DFT results

gaseous Zr(C15H39N4Si3)(NHtBu) (C15H39N4Si3 has SMILES C[Si](C)(C)[N-]CCN(CC[N-][Si](C)(C)C)CC[N-][Si](C)(C)C), from the crystal with space group Cc, 2 formula units per primitive cell, an ordered model of a disordered crystal by rev-vdW-DF2 → electric dipole moment 2.10 D, mean bond length ⟨d(Zr–N)⟩ 2.198 Å
gaseous Te(OH)2, name: dihydroxotellurium by ωB97M-V without VV10//ωB97X-D3(BJ) → electric dipole moment 0.69 D
gaseous RuO2(HCOO)(OH) by ωB97X-D3(BJ) → electric dipole moment 2.63 D
gaseous Al(acac)3, name: tris(acetylacetonato)aluminium by ωB97M-V without VV10//ωB97X-D3(BJ) → electric dipole moment 0.35 D
pair of neutral Ag and W atoms in vacuum, lowest electronic state located, positive if the negative end points away from W by scalar-relativistic r2SCAN → dipole moment at R = 1.5 Å 2.28 D, dipole moment at R = 1.6 Å 1.85 D, dipole moment at R = 1.8 Å 1.31 D, dipole moment at R = 2 Å 0.88 D, dipole moment at R = 2.2 Å 0.56 D, dipole moment at R = 2.4 Å 0.40 D
gaseous Ni(CO)2(N2), name: dicarbonyl(dinitrogen)nickel by ωB97M-V without VV10//ωB97X-D3(BJ) → electric dipole moment 1.37 D
gaseous GaCl2(PH3), name: dichloro(phosphine)gallium by ωB97M-V without VV10//ωB97X-D3(BJ) → electric dipole moment 5.18 D
gaseous Zn(OH)(iPr-amd), name: (N,N'-diisopropylacetamidinato)(hydroxo)zinc by ωB97M-V without VV10//ωB97X-D3(BJ) → electric dipole moment 4.35 D
an isolated pair of neutral Ge and Kr atoms, lowest electronic state found, positive if the Kr end is positive by scalar-relativistic r2SCAN → dipole moment at R = 0.6 Å 1.49 D, dipole moment at R = 0.7 Å 2.90 D, dipole moment at R = 0.8 Å 3.27 D, dipole moment at R = 0.9 Å 3.62 D, dipole moment at R = 1 Å 3.92 D, dipole moment at R = 1.1 Å 4.18 D
gaseous [Hf(NHMe)4]2 by PBE0-D3(BJ) → electric dipole moment 1.40 D, ε_HOMO -5.88 eV, calculated HOMO–LUMO gap 5.39 eV, vibrational zero-point energy 1132.5 kJ mol⁻¹, standard molar entropy at 298 K 824 J/(mol K), harmonic wavenumber of the most intense infrared absorption 2973 cm-1
gaseous MoHF4, name: tetrafluorohydridomolybdenum by ωB97M-V without VV10//ωB97X-D3(BJ) → electric dipole moment 0.39 D
gaseous Sn(dmae)2, from the crystal with space group Aea2, 2 formula units per primitive cell by rev-vdW-DF2 → electric dipole moment 0.29 D, minimum harmonic wave number 41 cm-1, mean bond length ⟨d(Sn–O)⟩ 2.093 Å, mean bond length ⟨d(Sn–N)⟩ 2.528 Å
pair of neutral Cu and Sr atoms in vacuum, lowest electronic state located, positive if the negative end points away from Sr by scalar-relativistic r2SCAN → dipole moment at R = 0.6 Å 2.82 D, dipole moment at R = 0.7 Å 3.40 D, dipole moment at R = 0.8 Å 4.23 D, dipole moment at R = 0.9 Å 5.00 D, dipole moment at R = 1 Å 5.53 D, dipole moment at R = 1.1 Å 5.88 D
gaseous Si(OH)(OEt)3, name: triethoxy(hydroxy)silane by ωB97M-V without VV10//ωB97X-D3(BJ) → electric dipole moment 0.40 D
gaseous BCl2(NiPr2) by PBE0-D3(BJ) → electric dipole moment 3.36 D, ε_HOMO -7.40 eV, calculated HOMO–LUMO gap 7.10 eV, vibrational zero-point energy 534.7 kJ mol⁻¹, standard molar entropy at 298 K 454 J/(mol K), harmonic wavenumber of the most intense infrared absorption 1358 cm-1
gaseous PtBr2(CO), name: dibromo(carbonyl)platinum by ωB97M-V without VV10//ωB97X-D3(BJ) → electric dipole moment 0.81 D
an isolated pair of neutral C and Cl atoms, lowest electronic state found, positive if the Cl end is positive by scalar-relativistic r2SCAN → dipole moment at R = 0.35 Å -4.10 D, dipole moment at R = 0.4 Å -3.99 D, dipole moment at R = 0.45 Å -3.88 D, dipole moment at R = 0.5 Å -3.79 D, dipole moment at R = 0.6 Å -0.44 D, dipole moment at R = 0.7 Å -1.44 D
gaseous AsCl2(hmds), hmds: bis(trimethylsilyl)amido by PBE0-D3(BJ) → electric dipole moment 3.56 D, ε_HOMO -7.52 eV, calculated HOMO–LUMO gap 6.34 eV, vibrational zero-point energy 610.6 kJ mol⁻¹, standard molar entropy at 298 K 609 J/(mol K), harmonic wavenumber of the most intense infrared absorption 898 cm-1
gaseous SnMe2(OH)2 by PBE0-D3(BJ) → electric dipole moment 1.41 D, ε_HOMO -7.98 eV, calculated HOMO–LUMO gap 7.28 eV, vibrational zero-point energy 258.1 kJ mol⁻¹, standard molar entropy at 298 K 406 J/(mol K), harmonic wavenumber of the most intense infrared absorption 608 cm-1
gaseous Mo(OH)2Br2 by ωB97X-D3(BJ) → electric dipole moment 1.82 D
pair of neutral Al and Rh atoms in vacuum, lowest electronic state located, positive if the negative end points away from Rh by scalar-relativistic r2SCAN → dipole moment at R = 1.8 Å 0.27 D, dipole moment at R = 2 Å 0.56 D
gaseous MoO2(OEt), name: ethoxodioxomolybdenum by ωB97M-V without VV10//ωB97X-D3(BJ) → electric dipole moment 4.27 D
an isolated pair of neutral Be and I atoms, lowest electronic state found, positive if the I end is positive by scalar-relativistic r2SCAN → dipole moment at R = 1 Å 2.24 D, dipole moment at R = 1.1 Å 2.26 D, dipole moment at R = 1.2 Å 2.13 D, dipole moment at R = 1.3 Å 2.02 D, dipole moment at R = 1.4 Å 1.90 D, dipole moment at R = 1.5 Å 1.74 D
pair of neutral S and Kr atoms in vacuum, lowest electronic state located, positive if the negative end points away from Kr by scalar-relativistic r2SCAN → dipole moment at R = 0.5 Å 0.68 D, dipole moment at R = 0.6 Å 1.97 D, dipole moment at R = 0.7 Å 2.32 D, dipole moment at R = 0.8 Å 2.27 D, dipole moment at R = 0.9 Å 1.72 D, dipole moment at R = 1 Å 1.59 D